formula	symmetry	system	functional	remark	result
4H-silicon carbide	-	P atom occupying a C lattice site next to a vanadium atom occupying a Si lattice site, 4H polytype, charge +1, spin 1/2, on the quasi-cubic site of C and the quasi-cubic site of Si, about Cs symmetry, nucleus: C with 3 Si at 1.86 Å and 1 V at 1.96 Å, 1.96 Å from the atom with the most spin, mean of 2 alike	r²SCAN on HSE06 geometries	-	net spin within the atom's Voronoi cell 0.012 electrons
ferroelectric orthorhombic hafnium oxide	-	Sr atom occupying a Hf lattice site next to a Ta atom occupying a Hf lattice site, charge 0, spin 1/2, about C1 symmetry, nucleus: Hf with 7 O at 2.01 to 2.31 Å, 2.08 Å from the atom with the most spin	HSE06	this charge is never the stable one; the electron may be partly the host's own	net spin within the atom's Voronoi cell -0.012 electrons; s-projected spin magnetization within the atom's PAW sphere -0.001 electrons; p-projected spin magnetization within the atom's PAW sphere -0.001 electrons; d-orbital spin population in the atom's PAW sphere -0.012 electrons
diamond cubic silicon	-	substitutional In next to a Ni interstitial, charge 0, spin 1/2, about Cs symmetry, nucleus: In with 4 Si at 2.48 to 2.68 Å and 1 Ni at 2.53 Å, part of the defect, 2.53 Å from the atom with the most spin	DD-PBE0 on HSE06 geometries	-	net spin within the atom's Voronoi cell 0.101 electrons
HZO	#7	Ga atom occupying a Hf lattice site next to a W atom occupying a Hf lattice site, polar orthorhombic phase, Hf and Zr in alternate (001) planes, charge -1, spin 1, about C1 symmetry, nucleus: Zr with 7 O at 2.02 to 2.31 Å, 3.41 Å from the atom with the most spin	r²SCAN on HSE06 geometries	-	net spin within the atom's Voronoi cell 0.007 electrons
wurtzite aluminum nitride	#186	Ti atom occupying an Al lattice site next to a Zr atom occupying an Al lattice site, charge 0, spin 1, about Cs symmetry, nucleus: Zr with 5 N at 2.03 to 2.70 Å, part of the defect, 2.81 Å from the atom with the most spin	DD-PBE0 on HSE06 geometries	the ground state is unsure	net spin within the atom's Voronoi cell 0.397 electrons